Computed values

Mg$_2$InAl$_3$O$_8$ (space group No. 166), -4.5% equibiaxial strain in (10-10)
functional: PBEsol
strain energy E$_s$: 48.13 meV/atom
mean biaxial stress (tension positive): -16.78 GPa

In2GaAlO6 (space group Cm), -2.4% biaxial strain in the (100) plane
functional: PBEsol
strain energy E$_s$: 8.852 meV/atom
mean biaxial stress (tension positive): -4.992 GPa